Relaxed structures from a DFT study of Be on Al's site in YAl3N4 (Cm)

They can include metastable forms and reference structures, such as a clean host or a free molecule. Learned potentials proposed many of the starting structures, and made any amorphous part.

A periodic cell (Al26BeN36Y9, charge +3, net moment 2 μB), relaxed in DD-RSH-CAM with forces of up to 0.17 eV/Å left:
72
Lattice="0 -9.8123 0 9.1326 0 5.0285 -8.6343 -4.9061 5.0669" pbc="T T T"
Y 0.176 -9.813 0.176
N 0.121 -8.097 1.402
N 0.128 -4.907 1.401
N 0.122 -1.716 1.401
Al 1.844 -4.905 2.126
Al 1.743 -7.936 2.191
Al 1.746 -1.87 2.187
Al -1.36 -8.155 2.515
Al -1.349 -4.907 2.534
Al -1.359 -1.66 2.515
Be 4.76 -9.812 2.888
N -1.162 -9.813 3.437
N 4.885 -8.278 3.362
N 4.738 -4.908 3.437
N 4.887 -1.535 3.359
N -1.328 -6.535 3.608
N -1.328 -3.278 3.607
N -4.59 -9.811 3.949
N -4.586 -6.553 3.917
N -4.586 -3.257 3.916
N 1.326 -8.14 4.011
Al -5.485 -4.906 3.987
N 1.262 -4.904 3.993
N 1.327 -1.668 4.009
Al -5.488 -11.424 4.449
Al -5.488 -8.199 4.449
Al 6.458 -8.194 4.438
Al 6.46 -1.617 4.436
Al 0.432 -9.811 4.481
Al 0.368 -6.53 4.524
Al 6.351 -4.906 4.456
Al 0.368 -3.28 4.523
Y -2.66 -9.816 5.011
Y 3.335 -8.179 4.987
Y 3.217 -4.909 5.047
Y 3.335 -1.638 4.983
Y -2.811 -6.413 5.259
Y -2.813 -3.404 5.256
N -2.563 -11.499 6.338
N 3.379 -9.816 6.331
N -2.563 -8.132 6.337
N -4.691 -4.904 6.323
N 3.43 -6.566 6.363
N -5.953 -4.912 6.392
N 3.43 -3.251 6.362
N 0.107 -9.812 6.502
N 6.077 -8.192 6.469
N 0.142 -6.561 6.523
N 6.071 -4.907 6.496
N 0.144 -3.25 6.522
N 6.078 -1.621 6.469
N -5.789 -11.437 6.571
N -5.788 -8.186 6.572
Al -0.844 -11.431 7.125
Al 5.091 -9.813 7.098
Al -0.844 -8.195 7.126
Al 5.16 -6.574 7.079
Al 5.16 -3.238 7.077
Al 1.951 -12.947 7.427
Al 1.95 -6.68 7.428
Al -0.093 -4.905 7.437
Al -3.996 -11.453 7.522
Al 1.914 -9.815 7.464
Al -3.996 -8.176 7.521
N 1.855 -4.907 8.304
N 2.029 -11.423 8.493
N 2.03 -8.205 8.493
N -1.395 -11.434 8.973
N -1.395 -8.189 8.973
N -1.196 -4.905 8.98
Y 0.503 -11.414 10.089
Y 0.504 -8.212 10.089

A periodic cell (Al26BeN36Y9, charge +1, net moment 2 μB), relaxed in HSE06 with forces of up to 0.19 eV/Å left:
72
Lattice="0 -9.8123 0 9.1326 0 5.0285 -8.6343 -4.9061 5.0669" pbc="T T T"
N -0.113 -8.184 1.278
N -0.015 -4.847 1.367
N 0.045 -1.667 1.383
Al 1.626 -8.102 1.987
Al 1.743 -4.937 2.04
Al 1.759 -1.702 2.096
Al -1.433 -8.187 2.536
Al -1.422 -4.893 2.53
Al -1.406 -1.653 2.53
N 4.89 -1.6 3.434
N -1.266 -9.824 3.5
N 5.009 -8.255 3.52
N -1.316 -6.545 3.53
N 4.848 -4.884 3.507
N -1.355 -3.275 3.581
N -4.688 -9.842 3.947
N 1.25 -8.169 3.869
N 7.169 -6.508 3.947
N 1.233 -4.922 3.923
N -4.67 -6.526 3.964
N -4.728 -3.281 3.958
N 1.275 -1.648 3.951
N 7.217 -0.049 3.986
Al -5.652 -4.919 4.328
Al -5.66 -11.445 4.434
Al 0.38 -9.807 4.448
Al -5.532 -8.194 4.467
Al 0.356 -6.556 4.454
Al 0.35 -3.283 4.465
Al 6.4 -4.807 4.628
Al 6.399 -1.718 4.576
Al 6.475 -8.212 4.712
Y 3.267 -8.195 4.842
Y 3.272 -1.628 4.938
Y 3.198 -4.923 4.966
Y -8.58 -11.395 5.078
Y -2.774 -9.843 5.079
Y -8.561 -8.169 5.058
Y -2.786 -6.485 5.146
Y -8.608 -4.95 5.07
Y -2.878 -13.129 5.194
N -6.278 -11.45 6.25
N 3.361 -9.786 6.266
N 3.362 -6.596 6.274
N -6.299 -4.914 6.267
N 3.376 -3.272 6.295
N -2.362 -11.475 6.379
N -2.549 -8.176 6.373
N 0.158 -9.774 6.468
N -5.843 -8.185 6.546
N 0.121 -6.584 6.482
N 0.17 -3.293 6.474
N 6.005 -1.653 6.54
N 5.994 -8.185 6.597
N -2.422 -4.908 6.589
N 5.992 -4.901 6.561
Al -0.637 -11.438 7.068
Al 5.01 -9.82 7.125
Al -0.835 -8.196 7.124
Al 5.021 -6.553 7.122
Al 5.027 -3.271 7.136
Al -0.611 -4.928 7.172
Al 1.907 -9.788 7.406
Al 1.893 -6.608 7.397
Al 1.9 -3.261 7.396
Al -3.974 -8.167 7.549
Al -3.174 -11.462 7.981
Be -3.114 -4.919 8.09
N 1.906 -11.442 8.34
N 1.887 -4.934 8.332
N 2.025 -8.187 8.44
N -1.338 -8.182 9.032

A periodic cell (Al26BeN36Y9, atomic moments summing to 0.7 μB), relaxed in r2SCAN with forces of up to 0.20 eV/Å left:
72
Lattice="0 -9.8123 0 9.1326 0 5.0285 -8.6343 -4.9061 5.0669" pbc="T T T"
N -0.102 -8.196 1.281
N -0.005 -4.845 1.369
N 0.044 -1.657 1.393
Al 1.651 -8.13 1.975
Al 1.753 -4.93 2.041
Al 1.778 -1.673 2.085
Al -1.412 -11.46 2.538
Al -1.43 -8.181 2.537
Al -1.416 -4.889 2.538
N -1.265 -9.817 3.505
N 4.98 -8.244 3.533
N -1.288 -6.541 3.51
N 4.852 -4.884 3.513
N 4.85 -1.62 3.463
N -1.329 -3.268 3.564
N 1.24 -8.17 3.857
N 1.243 -4.917 3.92
N 1.263 -1.641 3.939
N -4.699 -9.839 3.951
N -4.688 -6.527 3.961
N 7.163 -6.512 3.964
N -4.737 -3.281 3.958
Al -5.651 -11.455 4.438
Al -5.64 -4.916 4.374
Al 0.38 -9.803 4.45
Al -5.534 -8.186 4.47
Al 0.362 -6.553 4.454
Al 0.355 -3.28 4.468
Al 6.4 -4.806 4.632
Al 6.37 -1.703 4.562
Al 6.447 -8.229 4.698
Y 3.253 -8.2 4.852
Y 3.207 -4.916 4.972
Y 3.25 -1.625 4.958
Y -8.584 -11.409 5.085
Y -2.781 -9.845 5.09
Y -8.558 -8.152 5.067
Y -2.776 -6.498 5.147
Y -2.86 -13.115 5.209
N -6.267 -11.448 6.26
N 3.367 -9.78 6.291
N 3.365 -6.593 6.283
N -6.301 -4.912 6.275
N 3.381 -3.272 6.311
N -2.344 -11.445 6.404
N -2.541 -8.197 6.407
N 0.168 -9.771 6.473
N -5.846 -8.183 6.542
N 0.141 -6.582 6.476
N -2.438 -4.913 6.499
N 0.19 -3.291 6.47
N 6.005 -1.648 6.549
N 5.998 -8.186 6.602
N 5.997 -4.899 6.567
Al -0.628 -11.442 7.076
Al 5.015 -9.818 7.133
Al -0.83 -8.185 7.132
Al 5.019 -6.552 7.135
Al -0.711 -4.923 7.1
Al 5.028 -3.271 7.153
Al 1.906 -9.785 7.416
Al 1.89 -6.591 7.403
Al 1.899 -3.276 7.407
Al -3.973 -8.158 7.57
Al -3.178 -11.468 7.993
Be -3.142 -4.918 7.983
N 1.904 -11.442 8.347
N 1.92 -4.933 8.346
N 2.019 -8.184 8.443
N -1.339 -8.172 9.044
N -1.433 -4.956 9.027
Y 0.532 -4.95 10.071

A periodic cell (Al26BeN36Y9, charge +1, net moment 2 μB), relaxed in DD-RSH-CAM with forces of up to 0.19 eV/Å left:
72
Lattice="0 -9.8123 0 9.1326 0 5.0285 -8.6343 -4.9061 5.0669" pbc="T T T"
N -0.119 -8.188 1.278
N -0.019 -4.851 1.362
N 0.037 -1.669 1.379
Al 1.612 -8.096 1.987
Al 1.734 -4.937 2.035
Al 1.743 -1.708 2.094
Al -1.434 -8.189 2.536
Al -1.42 -4.894 2.524
Al -1.403 -1.654 2.529
N -1.27 -9.824 3.505
N 5.015 -8.254 3.532
N -1.312 -6.544 3.53
N 4.859 -4.886 3.505
N 4.892 -1.603 3.453
N -1.346 -3.278 3.578
N 1.25 -8.168 3.868
N 7.169 -6.51 3.948
N 1.236 -4.923 3.92
N 1.271 -1.647 3.948
N -4.687 -9.842 3.953
N -4.671 -6.524 3.961
N -4.725 -3.281 3.958
N 7.214 -0.051 3.986
Al -5.652 -4.916 4.317
Al -5.664 -11.445 4.433
Al 0.377 -9.806 4.443
Al 0.358 -6.555 4.449
Al -5.536 -8.194 4.463
Al 0.354 -3.285 4.46
Al 6.401 -4.807 4.625
Al 6.397 -1.721 4.581
Al 6.472 -8.214 4.716
Y 3.268 -8.197 4.848
Y 3.266 -1.627 4.944
Y 3.204 -4.922 4.959
Y -8.58 -11.399 5.077
Y -2.774 -9.841 5.088
Y -8.563 -8.171 5.057
Y -2.787 -6.481 5.134
Y -8.615 -4.953 5.072
Y -2.869 -13.126 5.176
N -6.297 -11.451 6.243
N 3.362 -9.785 6.271
N 3.361 -6.591 6.272
N -6.306 -4.913 6.262
N 3.374 -3.276 6.293
N -2.36 -11.484 6.38
N -2.546 -8.164 6.371
N 0.158 -9.774 6.469
N -5.853 -8.183 6.546
N 0.124 -6.58 6.485
N 0.174 -3.293 6.474
N 6.004 -1.654 6.548
N 5.994 -8.186 6.602
N -2.415 -4.905 6.591
N 5.992 -4.9 6.561
Al -0.636 -11.439 7.061
Al 5.007 -9.821 7.131
Al -0.835 -8.192 7.124
Al 5.018 -6.553 7.118
Al 5.022 -3.271 7.133
Al -0.601 -4.927 7.174
Al 1.91 -9.788 7.408
Al 1.898 -6.605 7.397
Al 1.902 -3.261 7.395
Al -3.955 -8.159 7.561
Al -3.158 -11.469 7.987
Be -3.107 -4.921 8.105
N 1.909 -11.443 8.338
N 1.887 -4.932 8.335
N 2.026 -8.185 8.438
N -1.339 -8.181 9.033

A periodic cell (Al26BeN36Y9, atomic moments summing to 0.7 μB), relaxed in r2SCAN with forces of up to 0.11 eV/Å left:
72
Lattice="0 -9.8123 0 9.1326 0 5.0285 -8.6343 -4.9061 5.0669" pbc="T T T"
N 0.074 -8.152 1.334
N 0.07 -1.659 1.334
N 0.135 -4.903 1.379
Al 1.784 -8.134 2.071
Al 1.85 -4.9 2.107
Al 1.78 -1.669 2.07
Al -1.378 -8.168 2.481
Al -1.358 -4.905 2.484
Al -1.379 -1.644 2.483
N -1.216 -9.812 3.441
N 4.814 -8.216 3.433
N 4.712 -4.903 3.431
N 4.81 -1.591 3.441
N -1.252 -6.542 3.481
N -1.258 -3.272 3.486
N 1.277 -8.17 3.932
N 1.273 -1.632 3.932
N -4.649 -9.806 3.968
N -4.673 -6.519 3.966
N 1.273 -4.899 3.969
N -4.673 -3.282 3.967
Al -5.61 -4.901 4.375
Al -5.531 -11.445 4.478
Al 0.395 -9.807 4.46
Al -5.531 -8.168 4.479
Al 6.354 -8.13 4.511
Al 0.383 -6.543 4.476
Al 6.321 -4.901 4.467
Al 0.379 -3.261 4.478
Al 6.351 -1.672 4.516
Y 3.252 -8.195 4.963
Y 3.212 -4.904 5.045
Y 3.245 -1.613 4.965
Y -2.762 -13.115 5.131
Y -8.615 -11.421 5.061
Y -2.714 -9.803 5.051
Y -8.617 -8.2 5.059
Y -2.756 -6.494 5.122
N -6.236 -4.901 6.297
N -2.558 -11.432 6.401
N 3.353 -9.81 6.353
N -2.559 -8.174 6.399
N 3.365 -6.573 6.354
N 3.364 -3.235 6.356
N -5.829 -11.454 6.536
N 0.108 -9.807 6.501
N -5.83 -8.159 6.536
N 6.02 -8.17 6.527
N 0.124 -6.563 6.498
N -2.484 -4.903 6.483
N 6.016 -4.902 6.508
N 0.123 -3.24 6.5
N 6.019 -1.635 6.528
Al -0.853 -11.433 7.134
Al 5.042 -9.809 7.127
Al -0.855 -8.178 7.133
Al 5.052 -6.541 7.13
Al -0.768 -4.902 7.125
Al 5.051 -3.263 7.131
Al 1.87 -6.572 7.445
Al 1.869 -3.237 7.447
Al -4.015 -11.479 7.538
Al 1.881 -9.809 7.467
Al -4.014 -8.134 7.538
Be -3.328 -4.906 7.886
N 1.923 -4.905 8.376
N 1.999 -11.438 8.469
N 2.001 -8.183 8.469
N -1.443 -14.713 9.019
N -1.402 -11.421 9.017
N -1.405 -8.193 9.016
Y 0.513 -4.906 10.082
